Calculated properties

GeSiC2 (space group Pmc21) by DD-r2SCANH with spin-orbit coupling -> excess of the least direct gap over the band gap by DD-r2SCANH 0.49 eV
(NH4)6Zn6RhF21 (space group R-3) by DD-r2SCANH with spin-orbit coupling -> excess of the least direct gap over the band gap by DD-r2SCANH 0.00 eV